Computed values

According to r²SCAN, OsTb3 in Pnma, #62 (remark: 4f moments left out) has a net magnetic moment μ of 0.0 μ_B/atom.

At the r2SCAN+rVV10 level, AgCdSe2Tl in Pmc21, #26 shows a cell volume per atom of 26 Å³ per atom.

At the r2SCAN+U level, RbFeCl3 in C2/c shows a cell volume per atom of 26 Å³ per atom.

According to r2SCAN+U, F6FePd in P4/mmm, #123 has a crystallographic density Dx of 3.79 g/cm3, a ΔE vs. competing phases of 72 meV/atom and a total density of states (TDOS) at EF of 0.15 per eV per atom.

According to r²SCAN, BeGd2O4 in Pna21, #33 has a formation energy per atom of -3.4 eV per atom.

According to r²SCAN, caesium pentazolate in I4cm, #108 has a formation energy per atom of 0.0 eV per atom.

According to r2SCAN+rVV10, FeP2Zr2 in P21/m, #11 has a maximum atomic magnetic moment μ_max of 1.86 μ_B, a magnetization of 0.25 T, an absolute value of the spin polarization at EF of 32 % and a ferromagnetic stabilization energy relative to the lowest competing magnetic order of 5.4 meV per magnetic atom.

According to r²SCAN, AsAuMg in P63mc, #186 has a bulk modulus of 79 GPa.

At the r²SCAN level, GeTiZr in P4/nmm, #129 (without spin polarization) shows a crystallographic density Dx of 6.46 g/cm3, a cohesive energy of 5.56 eV per atom and a total density of states (TDOS) at EF of 0.81 per eV per atom.

At the AFQMC on cohesion (against r2SCAN) level, gallium mononitride shows an AFQMC correction to the cohesive energy of 0.14 eV per atom.

At the r²SCAN level, NiO3Sr2 in Cmcm, #63 shows a cell volume per atom of 17 Å³ per atom.

At the r2SCAN+rVV10 level, Hf2TeBr6 in P-1 shows a formation energy per atom of -1.4 eV per atom.